Calculated properties

Compound  Space group  System  Method  Remark  Result
amorphous mixed oxide of indium, gallium and zinc in the atomic proportions 1:3:6  -  O atom (bonded to 1 Ga and 2 Zn; 3.59 Å from the defect) at an O vacancy holding one H (charge -1; as H on metal; the missing O was bonded to 1 Ga and 3 Zn; nearest metals Ga at 1.8 Å, Zn at 2.0 Å, Zn at 2.0 Å, Zn at 2.6 Å and In at 3.3 Å)  r²SCAN  such values missed their lab check; a learned potential made the glass; it may ionize in a larger cell; metals trap two of the electrons, and in HSE06 such forms are almost never as stable as charge +1  ¹⁷O quadrupole coupling C_Q (eQV_zz/h) 5.45 MHz; EFG tensor asymmetry 0.27
HfO2/SiO2 on s-Si0.5Ge0.5(001) (pseudomorphic to Si)  -  O atom (bonded to 2 Si at 1.60 Å with an angle of 158°; 4.2 Å from the defect's centre; 3.0 Å into the amorphous SiO2 from the SiO2/HfO2 interface nearest the channel's upper face) at a Si dangling bond (backed by two Si and one Ge) with added F (charge 0; 0.2 Å into the amorphous SiO2 from the Si0.5Ge0.5/SiO2 interface at the channel's upper face) in a stack  r2SCAN ΔSCF on HSE06 geometries  atoms' shifts narrowly missed their lab check; one small model of the interface; the alloy is an ordered stand-in  O 1s core-level shift relative to the mean binding energy inside the defect-free amorphous SiO2 on the channel's upper face -0.11 eV
gaseous IrH2F  -  name: fluorodihydridoiridium  G0W0@ωB97X-D3(BJ)//ωB97X-D3(BJ)  not checked against measurements  ionization energy of occupied level 7, counted from the highest, degenerate levels grouped 35.2 eV
amorphous mixed oxide of indium, gallium and zinc in the atomic proportions 4:1:1  -  In atom (bonded to 6 O; 3.89 Å from the defect) at an O vacancy with one H 4.2 Å away (charge -1; as H on metal; the missing O was bonded to 1 In and 2 Ga; the metals nearest to the vacant site are Zn at 1.7 Å, In at 1.8 Å, In at 2.3 Å, In at 2.4 Å and Ga at 3.5 Å)  r²SCAN  such values missed their lab check, which had only other elements; a learned potential made the glass; metals trap two of the electrons, and in HSE06 such forms are almost never as stable as charge +1  ¹¹⁵In C_Q 234 MHz; EFG tensor asymmetry 0.49
initially bare 4H-SiC(11-20) after adsorption of 7.5 O per nm²  -  reaction H2O(g) → O(surface) + H2(g), 1.07 nm² cell  RPBE//r2SCAN+rVV10  r2SCAN+rVV10 missed its lab check on metals; a rebuilt layer, which a real surface needn't reach  average reaction energy from zero to this coverage -1.50 eV
OH-terminated m-HfO2(001) (7.6 bridging OH nm⁻²)  -  N atom (in C8H25N4Sn; bonded to 2 C and Sn) of reacted Sn(NMe2)4 (turned into C8H25N4Sn (with H from the slab, on Hf and O)), coverage 0.95 per nm²  r2SCAN on r2SCAN+rVV10 geometries  other products may be lower  N Bader charge (ground state) -1.30 e; atoms-in-molecules (AIM) charge on N with the core vacancy present and its charge counted -1.19 e; adsorbate Bader electron gain in the core-hole state (overstates charge transfer) 0.16
bare bixbyite In2O3(111)  -  Cl atom (bonded to 2 In of the surface) of reacted TaCl5 (split into Cl4Ta (on In and O) and Cl (on In)), coverage 0.56 per nm²  r2SCAN on r2SCAN+rVV10 geometries  other products may be lower  Cl Bader charge (ground state) -0.62 e; atoms-in-molecules (AIM) charge on Cl with the core vacancy present and its charge counted 0.04 e; adsorbate Bader electron gain in the core-hole state (overstates charge transfer) 0.27
amorphous mixed oxide of indium, gallium and zinc in the atomic proportions 2:1:1  -  In atom (bonded to 4 O and 1 H; to 6 O without the defect; 1.82 Å from the defect) at an O vacancy with one H 3.4 Å away (charge -1; as H on metal; the missing O was bonded to 3 In and 1 Zn; the metals nearest to the vacant site are Ga at 1.6 Å, In at 1.7 Å, In at 2.4 Å, Zn at 3.0 Å and In at 3.6 Å)  LAK on r2SCAN geometries  such values missed their lab check, which had only other elements; a learned potential made the glass; metals trap two of the electrons, and in HSE06 such forms are almost never as stable as charge +1  ¹¹⁵In C_Q -136 MHz
polar orthorhombic (Pca21) Hf0.5Zr0.5O2 with Tb on 12.5% of the cation sites and compensating vacancies on 3.12% of the O sites  -  stress-free, one quasi-random Hf14Zr14Tb4O62 cell, uniform polarization reversal with oxygen crossing the cation planes, through Pbcm  r2SCAN+rVV10  4f levels left out  transition-state volume per cation 33.80 Å3; calculated band-gap energy (at the transition state) 3.70 eV
aqueous cleavage of the Ge-Ge bond of Ge(GeH3)3-GeH3 (a cluster model of germanium) by F⁻ with NH4⁺  -  3 further explicit waters, etchant at 1 mol/L, its parts already together, direct path with no adduct  r2SCAN-D4/SMD//B3LYP-D4  this method missed its lab check; ωB97M-V's barriers for Ge and SiGe are far above those from measured etch rates  activation free energy at 25 °C (largest rise from the reactants or any earlier minimum) 164.7 kJ mol⁻¹; log10 k (Eyring, per bond, k in s⁻¹, 25 °C, 1 M preassociated etchant) -16.1
periodic bulk crystal of Ga2O3  C2/m  etch reaction 1/2 Ga2O3(s) + 3 HCl(g) + 2 THF(g) → GaCl3(THF)2(g) + 1.5 H2O(g)  ωB97M-V//r2SCAN+rVV10  only r2SCAN+rVV10 has a lab check's verdict  energy change of the overall reaction per etched atom -1.78 eV
hexagonal NTa  P-62m, no. 189  zinc interstitial (Zn_i)  PBEsol on r2SCAN geometries  not checked against measurements; may not be converged with the cell's size; it pushes an atom of N off its site  Zn defect formation energy (reference: elemental bulk Zn) 7.68 eV